Simulation summary

Q: What does optB88-vdW//rev-vdW-DF2 give for the H-transfer step from adsorbed CCHCCH2O to the Ru(10-11) surface, CCHCCH2O* → CCHCCHO* + H* (remark: not checked against measurements)?
A: The reaction energy (each species adsorbed separately) is -0.31 eV.